First-principles data

r²SCAN shifted to the HSE06 gap run on Rb3Nd2YO6 in C2/m finished: index of refraction at 589 nm for light polarized perpendicular to the ab-plane = 1.82, refractive index for 589 nm light polarised parallel to the a-axis = 1.90, refractive index n along [010] at λ = 589 nm = 1.90
r²SCAN+U run on AlCrF6 in R-3 finished: total magnetic moment per atom = 0.38 μB per atom
HSE run on Sr2CuRh3O8 in Cm finished: size of the largest magnetic moment inside any copper atomic sphere = 0.67 μB, size of the largest magnetic moment inside any rhodium atomic sphere = 0.48 μB, size of the largest magnetic moment inside any oxygen atomic sphere = 0.11 μB
HSE run on La2Au3Sb in Pmm2 finished: calculated electronic band gap = 0.00 eV
r²SCAN+rVV10 run on Ba2AcNpS6 in P21/c finished: average QTAIM atomic volume of Ba = 27.8 Å^3, average QTAIM atomic volume of Ac = 24.3 Å^3, average QTAIM atomic volume of Np = 17.9 Å^3, average QTAIM atomic volume of S = 32.9 Å^3
r²SCAN run on δ-AuSn in P63/mmc finished: unscreened intraband plasma energy = 7.45 eV, smallest principal Drude plasma energy ħω_p = 7.00 eV, first (lowest) plasmon energy = 11.95 eV, negative of the ratio of the real to the imaginary part of the permittivity at 633 nm = 1.3, total solar absorptance of an opaque surface = 23 %, daylight transmission at 10 nm thickness = 18 %
r²SCAN run on NbPt6Cu5 in Cmmm finished: imaginary part of the interband dielectric function at 0.5 eV = 77, imaginary part of the interband dielectric function at 0.75 eV = 48, imaginary part of the interband dielectric function at 1 eV = 42, imaginary part of the interband dielectric function at 1.25 eV = 38, imaginary part of the interband dielectric function at 1.5 eV = 36, imaginary part of the interband dielectric function at 2 eV = 29
r²SCAN+rVV10 run on Sb2AsP in Pm finished: Vzz(As) = -2.12 ×10²¹ V/m², η of the EFG at As = 0.55, unsigned quadrupole coupling constant (QCC) of As = 16.0 MHz, frequency of the uppermost As NQR line = 8.38 MHz, Vzz(P) = -2.46 ×10²¹ V/m², η of the EFG at P = 0.18
r²SCAN+rVV10 run on Cs2SBr4 in I4/mmm finished: formation energy = -1.14 eV per atom
r²SCAN run on Y4Zn in C2/m finished: ρλ along the worst axis = 70.0 ×10⁻¹⁶ Ω m²
r²SCAN run on CaMgZn10 in Pmmm finished: per-atom electron population of the occupied Zn(3d) states = 10, mean energy of the filled zinc 3d states measured from the Fermi level = -7.85 eV
r²SCAN+rVV10 run on Cs3SrPu2Br9 in P-3m1 finished: μ_Pu = 5.49 μB